Calculated properties

Q: What does MACE-MPA-0 (machine-learned potential) give for K$_{2}$OsCl$_{4}$Br$_{2}$ (Imm2, no. 44) (under 1 GPa pressure)?
A: The mean atomic volume is 27.9 Å³ per atom.